DFT results

According to r²SCAN, Cu3 Ni4 Sn1 (space group Pmma) has an electrons per atom (filled shells, Ni 3d) of 9.0, a band centre from the Fermi level (filled shells, Ni 3d) of -1.61 eV, an electrons per atom (filled shells, Cu 3d) of 9.7, a band centre from the Fermi level (filled shells, Cu 3d) of -2.95 eV, an electrons per atom (filled shells, Sn 5s) of 1.4 and a band centre from the Fermi level (filled shells, Sn 5s) of -8.72 eV.

At the r²SCAN+rVV10 level, C16H12O (space group P-1) shows an elastic constant (C44) of 2.5 GPa, an elastic constant (C55) of 6.2 GPa, an elastic constant (C66) of 7.0 GPa, an elastic constant (C14) of 0.9 GPa, an elastic constant (C15) of 0.4 GPa and an elastic constant (C16) of -0.3 GPa.

According to r²SCAN+rVV10, Ba2 Cd1 Pu1 S5 (space group Cmc2_1) has a sizes of spin moments (with spin-orbit coupling, Pu) of 3.81 μB and a net spin moment (with spin-orbit coupling) of 3.86 μB per formula unit.

According to r²SCAN+U, FeTiSbO6 (space group P42nm) has a bulk over shear modulus of 1.99, a longitudinal sound speed of 8.12 km/s, a transverse sound speed of 4.46 km/s, a mean sound speed of 4.97 km/s, a Debye temperature of 667 K and a minimum lattice thermal conductivity of 1.9 W/(m K).

According to r²SCAN, Ru3 Ti2 V1 (space group P4/mmm) has a reflectance (450 nm) of 62 %, a reflectance (550 nm) of 64 %, a reflectance (633 nm) of 59 % and a reflectance (650 nm) of 58 %.

According to r²SCAN, Ga4 La1 Sr2 (space group Immm) has a theoretical band gap of 0.00 eV.

At the r²SCAN level, Y4ZrCo5 (space group P4/mmm) shows a mean Bader basin volume (Y) of 15.7 Å³, a mean Bader basin volume (Zr) of 15.1 Å³ and a mean Bader basin volume (Co) of 22.0 Å³.

At the r²SCAN level, Ga1 Rh3 Zn2 (space group P-3m1) shows a field gradient Vzz (Ga) of -0.26 ×10²¹ V/m², a field gradient's asymmetry (Ga) of 0.00, a quadrupole coupling size (Ga) of 1.07 MHz and a highest NQR line (Ga) of 0.534 MHz.

At the r²SCAN+rVV10 level, La2 Pb1 Sb1 (space group Cmcm) shows a reflectance (450 nm) of 43 %, a reflectance (550 nm) of 40 %, a reflectance (633 nm) of 43 % and a reflectance (650 nm) of 44 %.

At the r²SCAN+U level, Li4 Ni1 O6 W1 (space group C2) shows a mean Bader charge (Li) of 0.90 e, a mean Bader charge (Ni) of 1.29 e, a mean Bader charge (W) of 3.18 e and a mean Bader charge (O) of -1.35 e.

At the r²SCAN level, Na1 O4 Pb1 Rb3 (space group P2_1/c) shows a hole mass (along b) of 15 m_e, a hole mass (along a) of 18 m_e and a hole mass (normal to the ab plane) of 31 m_e.

At the r²SCAN level, DyAl2 (space group Fd-3m) shows an electrons per atom (filled shells, Dy 5d) of 2.3, a band centre from the Fermi level (filled shells, Dy 5d) of -1.88 eV, an electrons per atom (filled shells, Al 3p) of 2.2 and a band centre from the Fermi level (filled shells, Al 3p) of -3.09 eV.